We ran DD-r²SCAN on P on N's site in β-Si3N4 [P63/m] (on the N site with 3 Si neighbours at a mean 1.74 Å, net spin 0 μB at charge 0 and 1 μB at charge -1) (remark: one charge is never the lowest (negative U)) and found that its (0/−) thermodynamic transition level above the valence band edge is 5.82 eV and its (0/−) thermodynamic transition level below the conduction band edge is 1.13 eV.
We ran HSE06 on interstitial Al in arsenic triselenide (As2Se3) [#12] (remark: a lower state may be missing; a charge may not be stable; this method missed its lab check) and found that its (3+/+) thermodynamic transition level above the valence band edge is 0.22 eV and its (3+/+) thermodynamic transition level below the conduction band edge is 0.80 eV.